DFT results

PBEsol on r2SCAN+rVV10 geometries run on perovskite SrHfO₃ with 1 Zn and 2 Ta both substituting for Hf per 8 formula units, lowest arrangement found, stress-free, space group P-1, pseudocubic axes a ≤ b ≤ c (remark: not checked against measurements) finished: mean Sr Born charge Z* parallel to a = 2.54 e, mean Born charge of strontium in the b direction = 2.51 e, mean Z*cc(Sr) = 2.55 e, mean Zn Born charge Z* parallel to a = 2.65 e, mean Born charge of zinc in the b direction = 2.85 e, mean Z*cc(Zn) = 2.84 e